Computed values

hexagonal SrBa$_7$S$_8$ (space group P$\bar{6}$m2, #187) / MACE-MPA-0 (machine-learned potential) / heat of formation -2.00 eV/atom
AlB2-type vanadium diboride, (10$\bar{1}$1)-oriented surface, film thickness 15.6 Å / r²SCAN+D3(BJ)-ATM / workfunction 4.69 eV; vs experiment: VB2 (P6/mmm): work function = 4.03 eV (298 K)